First-principles data

## a-In–Ga–Zn–O with cation ratio In:Ga:Zn = 1:4:1, O atom (bonded to 1 In and 2 Ga; 3.43 Å from the defect) at an O vacancy holding one H (charge -1; as H on metal; the missing O was bonded to 2 Ga and 1 Zn; nearest metals Ga at 1.5 Å, Ga at 1.5 Å, Zn at 2.1 Å, Zn at 3.5 Å and Zn at 3.6 Å)
LAK on r2SCAN geometries results
remark: such values missed their lab check; a learned potential made the glass; metals trap two of the electrons, and in HSE06 such forms are almost never as stable as charge +1
quadrupole coupling C_Q of ¹⁷O: 4.39 MHz

## hydroxylated α-Al2O3(0001) surface with 15.3 bridging OH groups per nm², band of the O-H stretch of hydrogen-bonded OH bonded to two Al (the lower in wavenumber of 2 such; one mode per cell) at the reacting site before the step O-SiMe3* + Al2Me6 → O-Al2Me5* + SiMe4 (earlier: SiMe3(NMe2) binds at O-H and loses NMe2 as HNMe2), simulation cell of 1.4 nm²
rev-vdW-DF2 results
remark: such values missed their lab check in r2SCAN+rVV10
harmonic wavenumber: 3441 cm-1

## hydroxylated wurtzite ZnO(0001), with 5.6 bridging OH per nm², reaction OH* + tBuOH → OtBu* + H2O (surface group's replacement), 1.08 nm² cell
RPBE//r2SCAN+rVV10 results
remark: not checked against measurements; the polar slab has an unscreened field; the product isn't quite the equation's
reaction energy (from the separated reactants to the separated products): 0.61 eV
reaction energy (from the separated reactants to the adsorbed products, before desorption): -0.10 eV
desorption energy of the gaseous product: 0.71 eV

## alpha-quartz SiO2, Hf_Si-S_O associate, charge +3, spin 1/2, about C1 symmetry, nucleus: S with 1 O at 1.58 Å and 1 Si at 2.34 Å, part of the defect and with the most spin
r2SCAN on HSE06 geometries results
net spin on the atom (in its Voronoi cell): 0.704 electrons

## interstitial carbon near the 4H-SiC(1-100)/SiO2 interface, d = 1.0 Å into a-SiO2 (interface 1), coordination 1 C + 1 O for charge +2 and 1 O for charge -2
HSE results
remark: one site in one model; its rebonding leaves an atom further out short of a bond
net spin moment (charge state +1): 1 μB
length of the C atom's shortest bond, to O (charge state +1): 1.132 Å
intrinsic atomic orbital (IAO) charge of the C atom (charge state +1): 0.56 e
largest Hirshfeld spin of one atom, on C (charge state +1): 0.58 μB

## atomic Cl adsorbed on Si-terminated NiSi2(111) precovered with 5.2 Cl per nm², A = 1.15 nm²
optB88-vdW//rev-vdW-DF2 results
remark: the same calculation in rev-vdW-DF2 missed its lab check on clean surfaces
adsorption energy (negative if bound): -3.33 eV
change in adsorption energy from the clean surface (positive if weaker): 0.24 eV

## the reaction ScCp2Cl* → Sc(cyclo[CCHCHCHCH])CpCl* + H* on Al/Sc-terminated Al3Sc(111) precovered with 15.3 Al per nm², 2.03 nm² cell
optB88-vdW//rev-vdW-DF2 results
remark: the same calculation in rev-vdW-DF2 missed its lab check on clean surfaces' barriers; the surface itself rearranges; it binds differently on the clean surface
energy of the transition state less that on the clean surface, both relative to the gas: 0.46 eV

## Ru(dmbd)(CO)3 adsorbed on Al/Ru-terminated RuAl(110), dmbd: 2,3-dimethylbutadiene
rev-vdW-DF2 results
remark: this method missed its lab check; some starts fell apart, so it may be short-lived
adsorption energy (negative if bound): -3.04 eV
formation energy (against Ru(s), CH4(g), H2O(g) and H2(g)): 8.16 eV

## layered hexagonal (held flat) AlN with Nd on 4.17% of the cation sites, stress-free, one quasi-random Al46Nd2N48 cell
HSE06 on r2SCAN+rVV10 geometries results
remark: not checked against measurements
energy relative to the wurtzite phase: 247.6 meV per formula unit

## GaSb (F-43m) with Se on 1.56% of the Sb sites (2.7×10²⁰ cm⁻³), periodic array of neutral dopants, at the undoped r2SCAN+rVV10 lattice, site symmetry -43m
r²SCAN results
remark: not checked against measurements
mean nearest-neighbor distance of Se: 2.613 Å
displacement of Se from the lattice site: 0.00 Å
mean nearest-neighbor distance of the replaced atom in the undoped host: 2.643 Å

## the reaction Al(CH3)3* → Al(CH3)2* + CH3* on Al-terminated Al3Ta(110) precovered with 17.9 Ta per nm², 1.4 nm² cell
rev-vdW-DF2 results
remark: this method missed its lab check on clean surfaces' barriers; no saddle, as the path falls straight to the products
energy of the proposed path's top above the separately adsorbed products: 1.09 eV
energy of the proposed path's top relative to the gas-phase reactant: -2.86 eV

## •N≡Ga3 dangling bond with an added H, near the interface of Si3N4 on polar-face GaN, 1.0 Å into the GaN from its (000-1) nitrogen-face interface with Si3N4 (interface 2)
HISS results
remark: one site in one model; a lower structure may be missing; not checked against measurements
binding energy (positive if bound) relative to a free H atom (charge 0 before and after): 4.88 eV
binding energy (positive if bound) relative to a free H atom (Fermi level at the VBM of GaN): 4.88 eV
binding energy (positive if bound) relative to a free H atom (Fermi level at mid-gap of GaN): 4.62 eV
binding energy (positive if bound) relative to a free H atom (Fermi level at the CBM of GaN): 2.59 eV

## W on Ga's site with added H near the interface of amorphous Al2O3 on amorphous InGaZnO4, 2.6 Å into the amorphous InGaZnO4 from interface 2
HSE results
remark: one site in one model; includes a wider rearrangement of the stack; an unsure charge correction; its depth differs with its charge; not checked against measurements
passivation reaction energy (negative if exothermic) exchanging atoms with H2 molecules (Fermi level at mid-gap of amorphous InGaZnO4): -2.22 eV

## O vacancy with added F near the amorphous ZrO2/amorphous SiO2 interface, z = 1.2 Å into amorphous ZrO2, with z = 0 at interface 1
r²SCAN results
remark: one site in one model; the defect moves or rebonds away from this site; a lower structure may be missing; includes a wider rearrangement of the stack; its depth differs with its charge; not checked against measurements
binding energy (positive if bound) relative to a free F atom (Fermi level at the VBM of amorphous ZrO2): 3.03 eV
binding energy (positive if bound) relative to a free F atom (Fermi level at mid-gap of amorphous ZrO2): 5.02 eV

## 2H-stacked WSe2 (P63/mmc) in which molybdenum substitutes for 4.17% of the tungsten atoms (impurity density 6.7×10²⁰ cm⁻³), layered bulk, periodic dopants (q = 0), undoped r2SCAN+rVV10 cell, w/o SOC
r2SCAN on r2SCAN+rVV10 geometries results
remark: not checked against measurements
dopant scattering potential for electrons (rms matrix element times cell volume, between states 0.64 Å⁻¹ apart and 0.01 eV from the band edge): 9 eV Å³

## zinc-blende InP, Ga_P, charge +4, atom: In with 3 P at 2.49 to 2.55 Å and 1 Ga at 3.07 Å, 3.0 Å from the defect
r²SCAN results
Bader charge of In (ground state): 0.76 e
change in the Bader charge of In (from the perfect crystal): -0.08 e

## cubic C in Fd-3m, O_C-O_C associate, charge -1, Cs but nearly C2h symmetry, atom: the defect's O with the shorter distance to its nearest C, with 2 C as neighbours
r²SCAN results
on-site force constant (stiffest axis, with all other atoms held): 50.9 eV/Å²
on-site force constant (middle axis, with all other atoms held): 34.6 eV/Å²
on-site force constant (softest axis, with all other atoms held): 9.51 eV/Å²

## an O vacancy with added 2 F near the interface of Si4O5N2 on Si(001), 0.6 Å into the amorphous Si4O5N2 from interface 1
HSE results
remark: one site in one model; shallow levels aren't counted; its depth differs with its charge
stable charge across the gap of Si: 0.00 e

## gaseous Ru(CO)2(PF3), name: dicarbonyl(trifluorophosphine)ruthenium
binary-encounter-Bethe (BEB) theory on G0W0 levels//ωB97X-D3(BJ) results
remark: not checked against measurements
peak total electron-impact ionization cross section: 18.5 Å²
electron energy at the peak of the ionization cross section: 92 eV

## MgAl2O4 spinel in Fd-3m, Ta_Mg
DD-RSH-CAM results
remark: spin-orbit coupling matters here, and is left out; less sure for a partly filled d or f shell; a charge may not be stable; the host's gap may be too wide
transition level above valence band (0/-1): 8.46 eV
transition level below conduction band (0/-1): 0.77 eV
transition level above valence band (-1/-2): 8.49 eV
transition level below conduction band (-1/-2): 0.75 eV

## hydroxylated monoclinic HfO2(-111), with 2.3 terminal OH, 2.3 bridging OH and 2.3 H2O per nm², C atom (in C6H18N3Sn; bonded to 3 H and N; one of 6 alike) of the adsorbed product of the step O-H* + Sn(NMe2)4 → O-Sn(NMe2)3* + HNMe2, coverage 0.76 per nm²
r2SCAN+rVV10 results
remark: the product may have lower forms
shortest bond length C-H: 1.09 Å
longest bond length C-H: 1.10 Å
bond length C-N: 1.44 Å
height above the adsorbate-free surface's top heavy atom: 0.9 Å

## short-circuited V(110)/wurtzite GaN(0001)/V(110) capacitor, 8 cation planes thick, bcc V strained to fit the film, single domain, planes counted from the interface that the polarization points away from
r2SCAN+rVV10 results
remark: not checked against measurements; an interface reacted
out-of-plane polar cation-anion offset in cation plane 7: 0.67 Å
out-of-plane polar cation-anion offset in cation plane 8: -0.43 Å

## β-Si3N4(10-10) (NH2: 4.5 nm⁻², NH: 4.5 nm⁻²), etch step (*N)2SiF2 + HF(g) → (*N)SiF3 + *NH (HF breaking the Si-N back bond; once the site has reacted with 1 HF), in-plane cell area of 1.32 nm²
rev-vdW-DF2//r2SCAN+rVV10 results
remark: not checked against measurements; other bonds change too
reaction energy (from the separated reactants to the product, at the best site found): -1.06 eV

## cubic ordered Mg0.125Zn0.875Se in F-43m, Pb_Zn, ordered alloy, Wyckoff position 4b, coordinated by 4 Se at an average distance of 2.47 Å
DD-RSH-CAM results
zero phonon line (electron capture at charge +1): 1.80 eV
relaxation energy (electron capture at charge +1): 0.32 eV
mean phonon energy (electron capture at charge +1): 24 meV
lower bound on the Huang Rhys factor (electron capture at charge +1): 13.3
classical barrier to nonradiative capture (electron capture at charge +1): 1.76 eV
emission peak if radiative (electron capture at charge +1): 1.49 eV